When Ni2CuAl (I4/mmm, tetragonal) (-1% biaxial strain in the (001) plane) is calculated with PET-OMat-S (machine-learned potential), the energy difference ΔE with respect to the unstrained lattice is 1.133 meV atom⁻¹ and the direction-averaged in-plane stress σ_ip (positive for tension) is -1.547 GPa.
When Sc2SiGeO7 (Cm, monoclinic) (-2.25% biaxial strain in the (001) plane) is calculated with PBEsol, the energy difference ΔE with respect to the unstrained lattice is 7.084 meV atom⁻¹ and the direction-averaged in-plane stress σ_ip (positive for tension) is -4.385 GPa.
When Ba3SrTa2O9 (P-3m1, trigonal) (+2.4% biaxial strain in the (10-10) plane, other dimensions held) is calculated with r²SCAN, the energy difference ΔE with respect to the unstrained lattice is 12.27 meV atom⁻¹ and the direction-averaged in-plane stress σ_ip (positive for tension) is 4.873 GPa.
When Ba2N2H (C2/c, monoclinic) (+2% biaxial strain in the (001) plane, other dimensions held) is calculated with SevenNet-0 (machine-learned potential), the energy difference ΔE with respect to the unstrained lattice is 2.898 meV atom⁻¹ and the direction-averaged in-plane stress σ_ip (positive for tension) is 0.956 GPa.
We ran PBEsol on SnSiGe2 (P3m1) (+1.5% uniaxial strain along [1-100]) and found that its energy difference ΔE with respect to the unstrained lattice is 1.796 meV atom⁻¹ and its uniaxial stress (tension positive) is 1.545 GPa.
We ran r²SCAN+D3(BJ)-ATM on Hf3Ge3N8 (R-3m, rhombohedral) (+3% biaxial strain in the (11-20) plane) and found that its energy difference ΔE with respect to the unstrained lattice is 25.75 meV atom⁻¹ and its direction-averaged in-plane stress σ_ip (positive for tension) is 11.55 GPa.
We ran PET-OMAD-S (machine-learned potential) on In3GaAs4 (P-4m2, tetragonal) (+1.5% biaxial strain in the (110) plane, other dimensions held) and found that its energy difference ΔE with respect to the unstrained lattice is 4.273 meV atom⁻¹ and its direction-averaged in-plane stress σ_ip (positive for tension) is 1.673 GPa.
We ran MACE-MPA-0 (machine-learned potential) on NbIrSn (F-43m) (-0.8% biaxial strain in the (001) plane) and found that its energy difference ΔE with respect to the unstrained lattice is 1.770 meV atom⁻¹ and its direction-averaged in-plane stress σ_ip (positive for tension) is -1.731 GPa.
We ran PBEsol on CdHg2Zn2Se5 (I-4m2, tetragonal) (+2% biaxial strain in the (001) plane) and found that its energy difference ΔE with respect to the unstrained lattice is 3.227 meV atom⁻¹ and its direction-averaged in-plane stress σ_ip (positive for tension) is 0.983 GPa.
We ran PET-OMat-S (machine-learned potential) on CaPd2Sn (R-3m, rhombohedral) (+4.5% uniaxial strain along [1-100], other dimensions held) and found that its energy difference ΔE with respect to the unstrained lattice is 18.00 meV atom⁻¹ and its uniaxial stress (tension positive) is 5.591 GPa.
We ran PBEsol on wurtzite indium(III) nitride (+3% shear strain between [1-100] and [0001]) and found that its energy difference ΔE with respect to the unstrained lattice is 2.043 meV atom⁻¹ and its shear stress is 1.428 GPa.
We ran PBEsol on GaAl2N3 (Imm2, orthorhombic) (-1% biaxial strain in the (001) plane) and found that its energy difference ΔE with respect to the unstrained lattice is 1.910 meV atom⁻¹ and its direction-averaged in-plane stress σ_ip (positive for tension) is -2.792 GPa.